Calculated properties

Q: What does TASK on r²SCAN geometries give for tetragonal SnO$_2$ (P42/mnm) doped with 5.7×10²⁰ cm⁻³ Mo (2.08% of the Sn sites) (without spin-orbit coupling, periodic arrangement of neutral dopant atoms, undoped bulk r2SCAN cell dimensions) (remark: not checked against measurements)?
A: The theoretical mean energy of the lowest majority-spin impurity band in the gap (above the valence band edge) is 1.63 eV, the theoretical bottom of the lowest majority-spin impurity band in the gap (above the valence band edge) is 1.62 eV, the theoretical top of the lowest majority-spin impurity band in the gap (above the valence band edge) is 1.63 eV, the occupancy of the lowest majority-spin impurity band in the band gap is 100 %, the share on Mo of the lowest majority-spin impurity band in the gap is 77 % and the share on Mo's neighbors of the lowest majority-spin impurity band in the gap is 8 %.